Calculated properties

Zr₄N₃ (space group I4/mmm, tetragonal), (100)-oriented surface, 9.1 Å slab / HSEsol / computed band gap: 0.00 eV
CaCuO2 (space group P4/mmm), Rh substituting for Cu, 1 in 8 / DFT-PBEsol / mean density of states in a window of roughly ±0.4 eV centred on EF: 0.303 states/eV per atom / spin polarisation of the electronic states near the Fermi level: -27.99 % / net spin magnetization integrated over the cell: 1.894 μ_B / maximum local spin moment: 0.786 μ_B
Pb₂SrTe₃ (space group C2/m, monoclinic) / PET-OMat-S (machine-learned potential) / volume per atom: 36.4 Å³ per atom
Co5Ni4 (space group I4/mmm) / DFT-PBEsol / net spin magnetization integrated over the cell: 31.65 μ_B / maximum local spin moment: 1.675 μ_B
InMg₆Ba₂ (space group C2/m, monoclinic), strontium substituting for barium (SrBa), 1 out of 8 / DFT (r2SCAN) / mean density of states in a window of roughly ±0.4 eV centred on EF: 0.561 states/eV per atom
Ga₂Fe₂S₅ (space group P6₃/mmc, hexagonal), 2D sheet, layer count 1 / rVV10 (remark: not the ground state) / enthalpy of formation: -0.51 eV atom⁻¹
Zr6AlC4 (space group P21/m), Pb substituting for Al, 1 in 4 / PET-OMat-S (machine-learned potential) / substitution energy E_sub: 0.49 eV
Pt₂SSe (space group P4̄m2, tetragonal), neutral vacancy on the selenium sublattice (VSe), supercell of 32 atoms / hybrid DFT (HSE06) / computed largest Eg near the Fermi energy: 1.041 eV / computed HOMO-LUMO gap: 1.041 eV
Sn₅Zn₂MgO₈ (space group Pmm2, orthorhombic) / RS-DDH / computed band gap: 2.05 eV
Ga₃NiCa₃ (space group P1̄, triclinic), zirconium substituting for calcium (ZrCa) (next to 6 Ga and 2 Ni), 1 out of 12 / DFT (r2SCAN) / mean density of states in a window of roughly ±0.4 eV centred on EF: 0.598 states/eV per atom
GaAuBrI₃ (space group P1, triclinic) / r2SCAN+D3(BJ) (remark: doubtful) / electron band mass: 0.43 m_0
TaMo (space group Pmmm), (001) surface, 11.4 Å film / DFT (r2SCAN) / mean density of states in a window of roughly ±0.2 eV centred on EF: 0.749 states/eV per atom
C15 Ir₂Gd, zirconium substituting for gadolinium (ZrGd), 1 out of 8 / PET-OMat-S (machine-learned potential) / substitution energy E_sub: 0.30 eV
IrNaK₂H₆ (space group Fm3̄m, cubic) / DD-PBE0 / computed largest Eg near the Fermi energy: 5.178 eV / computed HOMO-LUMO gap: 5.178 eV
cesium uranate (space group I4/mmm, tetragonal), (100)-oriented surface, 4.4 Å slab / MACE-MPA-0 (machine-learned potential) / specific surface energy: 0.46 J m-2
Cu₃NiPt₂, film, in (001) orientation,, thickness ≈ 11 Å, indices referred to the ordered cell, Ru substituted for the outermost Cu / DFT-PBEsol / mean density of states in a window of roughly ±0.2 eV centred on EF: 1.232 states/eV per atom / spin polarisation of the electronic states near the Fermi level: -5.52 % / maximum local spin moment: 1.071 μ_B